Simulation summary

Within RPBE, Cu substituting for Co at the coincidence interface of B20 CoSi(001) with O-terminated α-quartz SiO2(0001) (one solute atom per 1.54 nm², matched at 8:7 surface cells, rotated by 0°, SiO2 strained by 2.9% and 1.8%) (remark: not checked against measurements; an idealized interface, with no sites tried inside the SiO2; the partner has distorted; the host has moments that may be an artifact; the interface was relaxed in a higher electronic state) is found to have a segregation energy at the most stable site, relative to a substitutional site in bulk CoSi (negative = favorable segregation) of -1.47 eV. Cl substituting for Si at the coincidence interface of B20 CoSi(001) with TiN(001) (solute in place of Si, 1.1 Å away from the interface plane, areal density one solute per 0.77 nm², 4:9 cell matching, rotation angle 0°, TiN in-plane strains of -2.4% and -2.4%) was studied in r²SCAN (remark: not checked against measurements; an idealized interface, with no sites tried inside the TiN; r2SCAN probably overstates its magnetism; the host has moments that may be an artifact; the interface was relaxed in a higher electronic state), where its ΔE_seg from a substitutional site in bulk CoSi (negative = attractive) equals -2.72 eV.